First-principles data

CaSn4Se5 (Immm, no. 71); HSE06 with spin–orbit coupling; intrinsic electrical conductivity in the a direction divided by the relaxation time at 300 K: 0.010 ×10¹⁸ per Ω m s; intrinsic electrical conductivity in the a direction divided by the relaxation time at 600 K: 0.32 ×10¹⁸ per Ω m s; intrinsic electrical conductivity in the a direction divided by the relaxation time at 900 K: 1.4 ×10¹⁸ per Ω m s; intrinsic b-axis conductivity per unit relaxation time (σ_b/τ) at T = 300 K: 0.027 ×10¹⁸ per Ω m s; intrinsic b-axis conductivity per unit relaxation time (σ_b/τ) at T = 600 K: 0.73 ×10¹⁸ per Ω m s; intrinsic b-axis conductivity per unit relaxation time (σ_b/τ) at T = 900 K: 2.9 ×10¹⁸ per Ω m s
rhombohedral lanthanum tungsten nitride; r2SCAN with spin–orbit coupling (remark: The undoped crystal's own electrons and holes change the coefficient by 10 μV/K or more up to 10¹⁸ per cm³ at 900 K, and the second set's often at heavier doping and lower temperature too. Those values hang on the gap, and on giving electrons and holes the same relaxation time. r2SCAN usually makes a gap too narrow. HSE06 gives these bands a gap of 1.91 eV); intrinsic electrical conductivity in the a direction divided by the relaxation time at 900 K: 0.0048 ×10¹⁸ per Ω m s; σ_c/τ (undoped, 900 K): 0.0055 ×10¹⁸ per Ω m s